Simulation summary

Formula, Space group, Case, Theory, Remark, Result, lab value
Co2AgSbTe4, "I-42m, #121", -, DFT-r2SCAN, doubtful: two programs disagree under PBEsol, heat of formation 0.15 eV per atom, -
Si2GeO6, "C222, #21", -, SCAN, -, calculated energy band gap 5.25 eV, -
ReCo2Si, Fm-3m, -, DFT-HSE06, -, calculated energy band gap 0.00 eV, -
MgPbS2, "I-42d, #122", -, DFT-HSE06, -, heat of formation -0.91 eV per atom, -
Cd2MgS2Se, "I4mm, #107", -, DFT-r2SCAN, -, mean atomic volume 20.5 Å3/atom, -
C28H10F8Se4, "P21/c, #14", same cell size and shape as C28H10F8S4, r2SCAN+D3(BJ), doubtful, effective mass of electrons 3.15 m₀, -
AlPtW2Mo3Ti, "Pm, #6", -, DFT-HSE06, -, heat of formation -0.18 eV per atom, -
AgPt4Mg, "F-43m, #216", -, PET-OMat-S (machine-learned potential), -, heat of formation -0.29 eV per atom, -
LaSH, "P-6m2, #187", P = 12 GPa, DFT (LDA), -, reciprocal of the direction-averaged inverse hole effective mass 0.361 m₀, -
ordered MnAl1.5Ga1.5, "C222, #21", "under biaxial strain of +2.4% in the (001) plane, other dimensions fixed", DFT-HSE06, doubtful, elastic strain energy 8.786 meV per atom; avg. in-plane stress (+ = tension) 3.327 GPa, -
BiInKH, "P3m1, #156", -, DFT (LDA), -, heat of formation -0.31 eV per atom, -
SnTi2HfS8, "P3m1, #156", P = 2 GPa, rVV10, doubtful: the gap is so narrow that the bands may be inverted, effective mass of electrons 1.03 m₀, -
Sr2GeO4, "Fddd, #70", +1.6% uniaxial deformation along [100], DFT-PBEsol, -, mean atomic volume 16.0 Å3/atom, -
YGe2, "P6/mmm, #191", -, DFT-HSE06, -, calculated energy band gap 0.00 eV, "YGe2 (Cc (tetragonal), I41/amd): band gap = 0 eV (a metal, no gap)"
HfTaNb, P3m1, -, DFT-r2SCAN, -, calculated energy band gap 0.00 eV, -
HgCd2S2Te, "Cm, #8", P = 3 GPa, vdW-DF3-opt1, -, calculated energy band gap 0.00 eV, -
Ti3Fe4Si, "Im-3m, #229", -, MACE-MPA-0 (machine-learned potential), -, Hill shear modulus 119.4 GPa; Young's modulus (Voigt–Reuss–Hill average) 299.4 GPa; elastic stiffness constant C11 382.0 GPa; elastic stiffness constant C12 112.8 GPa; elastic stiffness constant C44 110.3 GPa; Hill-averaged Poisson ratio 0.254, -
Co5Ge3, "Cmmm, #65", under biaxial strain of +1.2% in the (010) plane, GAM, -, magnetic moment per atom 0.21 Bohr magnetons per atom, -
Pb6SSeTe4, "Cm, #8", -, AM05, -, effective mass of electrons 0.14 m₀, -
NaInAs, C2/m, "+1% biaxial strain in the (001) plane, other dimensions held", BLYP, -, density of electronic states g(E) within roughly 0.2 eV on either side of the Fermi level 0.083 states/eV per atom, -
PtCdF6, "P-31c, #163", same cell size and shape as ZnPtF6, DFT-PBEsol, -, calculated minimum direct band gap 2.392 eV, -
MnPdCoFe3, "P3m1, #156", P = 5 GPa, DFT-HSE06, -, density of electronic states g(E) within roughly 0.2 eV on either side of the Fermi level 0.525 states/eV per atom; spin polarization near the Fermi level -54.05 %; maximum atom-resolved spin moment 4.020 μ_B, -
PdNiLa4N4, "Cmmm, #65", -, PBEsol+SOC, -, density of electronic states g(E) within roughly 0.2 eV on either side of the Fermi level 0.217 states/eV per atom, -
C18H4Cl4As4S4, "P-1, #2", -, r2SCAN+D3(BJ), -, mean atomic volume 15.9 Å3/atom, -